Within r2SCAN, Be2C (Fm-3m) is found to have a calculated band gap E$_g$ of 1.53 eV.